Calculated properties

* orthorhombic strontium lead nickel oxide Sr<sub>2</sub>PbNiO<sub>5</sub> (space group Cmc2<sub>1</sub>): r²SCAN+U mean electron mass 0.42 electron masses
* monoclinic strontium magnesium cobalt oxide Sr<sub>3</sub>MgCoO<sub>6</sub> (space group C2/c): r²SCAN+U mean electron mass 6.90 electron masses
* hexagonal SSeSn (space group P6<sub>3</sub>mc): r²SCAN+rVV10 mean electron mass 0.37 electron masses
* tetragonal silver iron bromide AgFeBr<sub>4</sub> (space group P-42c): r²SCAN+U+rVV10 mean electron mass 18.00 electron masses
* orthorhombic cesium lithium vanadium sulfide Cs<sub>2</sub>LiVS<sub>4</sub> (space group Fddd): r²SCAN+rVV10 mean electron mass 1.90 electron masses
* cubic strontium yttrium niobium oxide Sr<sub>2</sub>YNbO<sub>6</sub> (space group Pn-3): r2SCAN meta-GGA mean electron mass 0.91 electron masses
* cubic cesium silver promethium chloride Cs<sub>2</sub>AgPmCl<sub>6</sub> (space group Fm-3m): r²SCAN+rVV10 mean electron mass 3.90 electron masses
* LaAc3Al4O12 (space group R-3m): r2SCAN meta-GGA mean electron mass 0.56 electron masses
* LiLaZn2H8 (space group P-3): r2SCAN meta-GGA mean electron mass 1.40 electron masses
* LiAgCu2O2 (space group Ibam): r2SCAN meta-GGA mean electron mass 1.10 electron masses
* C11H14ClNO3S (space group P-1): r²SCAN+rVV10 mean electron mass 8.20 electron masses
* Rb3CaPb2Br9 (space group P-3m1): r²SCAN+rVV10 mean electron mass 0.54 electron masses
* C14H18Cl2CrN2 (space group P-1): r²SCAN+rVV10 mean electron mass 3.90 electron masses
* rhombohedral bismuth cobalt aluminum oxide Bi<sub>2</sub>CoAlO<sub>6</sub> (space group R3): r²SCAN+U mean electron mass 1.10 electron masses
* tetragonal cesium gold carbide CsAuC<sub>2</sub> (space group P4/mmm): r2SCAN meta-GGA mean electron mass 0.43 electron masses
* triclinic Cl<sub>6</sub>FeGeNa<sub>2</sub> (space group P1): r²SCAN+U mean electron mass 5.80 electron masses
* NdAgP4O12 (space group P21/c): r2SCAN meta-GGA mean electron mass 0.63 electron masses
* monoclinic AtC<sub>2</sub>LaO<sub>6</sub> (space group C2/c): r2SCAN meta-GGA mean electron mass 5.40 electron masses
* orthorhombic silver scandium chloride Ag<sub>2</sub>ScCl<sub>5</sub> (space group Cmcm): r²SCAN+rVV10 mean electron mass 3.70 electron masses
* trigonal sodium neptunium osmium oxide NaNpOsO<sub>6</sub> (space group P-31c): r2SCAN meta-GGA mean electron mass 9.50 electron masses
* Na3Ba3Bi2As (space group P-62m): r²SCAN+rVV10 mean electron mass 0.19 electron masses
* monoclinic barium strontium arsenide Ba<sub>2</sub>SrAs<sub>2</sub> (space group P2<sub>1</sub>/c): r²SCAN+rVV10 mean electron mass 1.10 electron masses
* Na3AlP2 (space group Ibam): r2SCAN meta-GGA mean electron mass 0.50 electron masses
* rhombohedral sodium actinium tantalum sulfide NaAc<sub>2</sub>TaS<sub>6</sub> (space group R-3): r²SCAN+rVV10 mean electron mass 1.00 electron masses
* triclinic C<sub>11</sub>H<sub>14</sub>ClN<sub>3</sub>O<sub>3</sub>S (space group P-1): r²SCAN+rVV10 mean electron mass 9.00 electron masses
* Sc2WO6 (space group P321): r2SCAN meta-GGA mean electron mass 2.20 electron masses
* monoclinic V-Cr-Al compound VCrAl (space group C2/m): r2SCAN meta-GGA mean electron mass 2.40 electron masses
* monoclinic potassium cobalt selenide KCo<sub>2</sub>Se<sub>3</sub> (space group P2<sub>1</sub>/m): r2SCAN meta-GGA mean electron mass 8.80 electron masses
* orthorhombic sodium gold bismuth phosphide Na<sub>4</sub>Au<sub>2</sub>BiP (space group Amm2): r2SCAN meta-GGA mean electron mass 0.19 electron masses
* AcGaSe2 (space group P21/m): r²SCAN+rVV10 mean electron mass 0.48 electron masses
* NaAgPbF6 (space group P42nm): r2SCAN meta-GGA mean electron mass 0.74 electron masses
* triclinic C<sub>12</sub>H<sub>14</sub>N<sub>4</sub>O<sub>6</sub> (space group P-1): r²SCAN+rVV10 mean electron mass 5.60 electron masses